Q: What does RPBE//r²SCAN+rVV10 give for the etch step *SbH2 + *SbH → *Sb + SbH3(g) (SbH3 forming from SbH2 and a neighbouring SbH; once the site has reacted with 3 HBr) on GaSb(110) (clean surface) (supercell cross-section 1.58 nm²) (remark: not checked against measurements; other bonds change too; the initial surface may have a lower form; the path doesn't form the gaseous product)?
A: The reverse barrier (from the adsorbed products) is 0.45 eV.